Formula & Symmetry & Case & Functional & Result \\
\hline
titanium(IV) telluride & - & two-dimensional crystal & r2SCAN meta-GGA & density of states within about 0.2 eV of the Fermi energy 0.366 states/eV per atom; mean 2D Young's modulus 47.37 N/m \\
Ag₄In & P-6m2 & +3.6% (0001) biaxial strain & r2SCAN meta-GGA & density of states within about 0.2 eV of the Fermi energy 0.250 states/eV per atom \\
Li₂CuSn & F-43m & - & DFT-LDA & density of states within about 0.2 eV of the Fermi energy 0.256 states/eV per atom; Fermi velocity averaged over the Fermi surface 10.01 10⁵ m/s \\
copper(II) telluride & - & two-dimensional crystal & DFT (PBE) & density of states within about 0.2 eV of the Fermi energy 0.354 states/eV per atom \\
AuScNI & R3m & - & rev-vdW-DF2 & density of states within about 0.2 eV of the Fermi energy 0.037 states/eV per atom \\
In₂P₃ & C2/m & with the lattice vectors of Au₂P₃ & DFT (PBE) & density of states within about 0.2 eV of the Fermi energy 0.391 states/eV per atom \\
nickel diphosphide & Pnnm & - & AM05 & density of states within about 0.2 eV of the Fermi energy 0.259 states/eV per atom \\
W2Mo5 & C2/m & at 5 GPa & DFT (PBEsol) & density of states within about 0.2 eV of the Fermi energy 0.560 states/eV per atom \\